Computed values

According to DFT-r2SCAN, tetragonal Li$_7$O$_2$Cl$_3$ [I4/mmm, #139] (at 1.5 GPa) (remark: without LO-TO splitting) has an ω$_{max}$(Γ) of 620 cm-1.

According to optB88-vdW, YAg2 [I4/mmm] (remark: without LO-TO splitting) has an ω$_{max}$(Γ) of 165 cm-1.

According to DFT-HSE06, tetragonal YNi$_2$GeSb [I4mm, #107] (remark: without LO-TO splitting) has an ω$_{max}$(Γ) of 262 cm-1.

According to DFT-PBEsol, CsCl-type RhIn [Pm-3m, #221] (-0.8% biaxial strain in the (110) plane) (remark: without LO-TO splitting) has an ω$_{max}$(Γ) of 191 cm-1.

At the MACE-MPA-0 (machine-learned potential) level, orthorhombic In$_3$GaAs$_3$Sb [Pmm2, #25] (on the lattice of In3GaP3Sb) (remark: without LO-TO splitting) shows an ω$_{max}$(Γ) of 252 cm-1.

According to PET-OMAD-S (machine-learned potential), orthorhombic Sc$_2$In$_3$AlN$_6$ [Cmmm, #65] (remark: without LO-TO splitting) has an ω$_{max}$(Γ) of 585 cm-1.

According to DFT-HSE06, Y6BiO12 [R-3] (remark: without LO-TO splitting) has an ω$_{max}$(Γ) of 651 cm-1.

At the PET-OMat-S (machine-learned potential) level, tetragonal ZrPd$_2$Au [I4/mmm, #139] (at 20 GPa) (remark: without LO-TO splitting) shows an ω$_{max}$(Γ) of 213 cm-1.

According to HSE06+D3(BJ), triclinic NbS$_2$IBr [P-1, #2] (remark: without LO-TO splitting) has an ω$_{max}$(Γ) of 617 cm-1.

At the DFT-HSE06 level, monoclinic CdZn$_2$HgSeTe$_3$ [Cm, #8] (+2% biaxial strain in the (001) plane) (remark: without LO-TO splitting) shows an ω$_{max}$(Γ) of 174 cm-1.

According to DFT-PBEsol, monoclinic Cs$_2$KInBr$_4$ [P2/m, #10] (at 6 GPa) (remark: without LO-TO splitting) has an ω$_{max}$(Γ) of 187 cm-1.

At the rVV10 level, triclinic AsF$_4$ [P1, #1] (at 4.5 GPa) (remark: without LO-TO splitting) shows an ω$_{max}$(Γ) of 703 cm-1.

At the GAM level, AgIn3Sb2Te2 [P-4m2] (+2% biaxial strain in the (001) plane) (remark: without LO-TO splitting) shows an ω$_{max}$(Γ) of 156 cm-1.

According to SevenNet-0 (machine-learned potential), CdHg6S7 [R3m] (remark: without LO-TO splitting) has an ω$_{max}$(Γ) of 267 cm-1.

According to DFT-HSE06, orthorhombic TiNbC$_2$ [Pmm2, #25] (remark: without LO-TO splitting) has an ω$_{max}$(Γ) of 593 cm-1.

At the PET-OMAD-S (machine-learned potential) level, monoclinic TiSi$_3$O$_8$ [P2/m, #10] (remark: without LO-TO splitting) shows an ω$_{max}$(Γ) of 914 cm-1.

At the DFT-HSE06 level, monoclinic AlIn$_3$S$_2$Se$_4$ [Cm, #8] (remark: without LO-TO splitting) shows an ω$_{max}$(Γ) of 477 cm-1.

At the PET-MAD-S 1.6 (machine-learned potential) level, tetragonal NaInF$_2$Cl$_2$ [P4/mmm, #123] (remark: without LO-TO splitting) shows an ω$_{max}$(Γ) of 585 cm-1.

At the DFT-r2SCAN level, tetragonal SrRuO$_3$ [I4/mcm, #140] (remark: without LO-TO splitting) shows an ω$_{max}$(Γ) of 644 cm-1.

According to SG4, SrIrZn2 [R3m] (remark: without LO-TO splitting) has an ω$_{max}$(Γ) of 235 cm-1.

According to PET-OMAD-S (machine-learned potential), RuZnGa2 [P4/mmm] (remark: doubtful: it relaxed to a cell whose proportions differ from the given one's by over 8%; without LO-TO splitting) has an ω$_{max}$(Γ) of 218 cm-1.

At the PBEsol+D3(BJ) level, trigonal AcScTeO$_6$ [P312, #149] (+1% uniaxial strain along [0001]) (remark: without LO-TO splitting) shows an ω$_{max}$(Γ) of 682 cm-1.

At the MACE-MPA-0 (machine-learned potential) level, Ba4SbP [P4/mmm] (remark: without LO-TO splitting) shows an ω$_{max}$(Γ) of 151 cm-1.

At the DFT-r2SCAN level, orthorhombic Cu$_2$SnTe$_3$ [Imm2, #44] (remark: without LO-TO splitting) shows an ω$_{max}$(Γ) of 185 cm-1.